Ir3NiSi2 (P-4m2), neutral antisite iridium on the silicon sublattice, 24-atom cell, from the pure elements by r2SCAN-L (remark: doubtful: it includes the strain energy of another functional's geometry) -> formation energy 3.50 eV
Pb5S2I6 (C2/m), sheet, 3 layers by rVV10 -> mean electron effective mass 0.36 electron masses
Cd3ZnO4 (Pmn21), Au substituting for Cd (site 1 of 2), 1 in 12 by r2SCAN+D4 -> net spin moment of the cell 1 μB, largest spin moment on one atom 0.300 μB
Pt8In (I4/mmm), (100) surface, 4.2 Å film by r2SCAN+SOC (remark: doubtful: it includes the strain energy of another functional's geometry) -> surface energy 2.16 J/m²